First-principles data

formula, system, theory, remark, result
Ge diffusion along the coincidence interface of Rh(111) with Al-terminated α-Al2O3(0001), "lattices matched 3:1 by surface cells, in-plane rotation 30°, Al2O3 lattice strained to fit by -2.2% and -2.2%", RPBE, the same calculation in r2SCAN missed its lab check; an idealized interface; the cell's two interfaces act on each other across the thin layer, diffusion barrier of the Ge_RhV_Rh pair along [-101] 1.17 eV; diffusion barrier of the Ge_RhV_Rh pair along [1-21] 1.17 eV
Ge diffusion in bulk fcc Rh, -, RPBE, the same calculation in r2SCAN missed its lab check, energy barrier for migration of the pair formed by Ge on a Rh site and a Rh vacancy 1.37 eV